homogeneous gas reaction in which RhCl(PF₃) oxidatively adds HCl to afford RhHCl₂(PF₃)
functional: ωB97X-D3(BJ)
q_Hirshfeld(Rh) in the product: 0.35 e

the gas-phase oxidative addition RhCp + CH3OH → RhH(CH3O)Cp
functional: ωB97X-D3(BJ)
q_Hirshfeld(Rh) in the product: 0.33 e